r2SCAN meta-GGA run on TiFePdGa (space group F-43m) finished: absorption of a small sphere in water (400 to 700 nm) = 12 μm²/μm³, absorption of a small sphere in water (700 to 1350 nm) = 5.2 μm²/μm³
r2SCAN meta-GGA run on AlCu (space group Cmcm, no. 63) finished: absorption of a small sphere in water (400 to 700 nm) = 12 μm²/μm³, absorption of a small sphere in water (700 to 1350 nm) = 3.4 μm²/μm³
r2SCAN meta-GGA run on Ag4Au4In3 (space group Immm, no. 71) finished: absorption of a small sphere in water (400 to 700 nm) = 18 μm²/μm³, absorption of a small sphere in water (700 to 1350 nm) = 1.6 μm²/μm³
r2SCAN meta-GGA run on AlAu6Ba2Si (space group Immm, no. 71) finished: absorption of a small sphere in water (400 to 700 nm) = 25 μm²/μm³, absorption of a small sphere in water (700 to 1350 nm) = 8.1 μm²/μm³